V_In + H near the interface of a-HfO₂ on a-In₂O₃, a-In₂O₃ side of interface 1, d = 0.8 Å; r²SCAN (remark: one site in one model; one charge is only metastable; the glass itself may hold the carrier; includes a wider rearrangement of the stack; involves a charge at which the stack's own anions bond to each other; the same calculation in HSE06 missed its lab check); +3/+2 CTL referenced to the VBM of amorphous In₂O₃: -0.04 eV